First-principles data

According to optB88-vdW//r²SCAN+rVV10, MoCl5 adsorbed on a full inhibitor layer of octylphosphonic acid (bound by OctPO3H2 → PC8H18O3* + ½ H2; 5.4 per nm²) on clean (110) facet of W (1.48 nm² supercell) (remark: not checked against measurements; the adsorbed precursor is ionized, so this holds only at about one per cell) has an adsorption energy for molecular (undissociated) adsorption, negative if favourable of -1.73 eV. According to rev-vdW-DF2//r²SCAN+rVV10, WOCl4 adsorbed on a full inhibitor layer of butanethiol (bound by BuSH → C4H9S* + ½ H2; 5.6 per nm²) on bare TiN(100) (1.78 nm² cell) (remark: not checked against measurements; the adsorbed precursor is ionized, so this holds only at about one per cell; the reference layer relaxed to a lower form) has an adsorption energy for molecular (undissociated) adsorption, negative if favourable of -0.65 eV.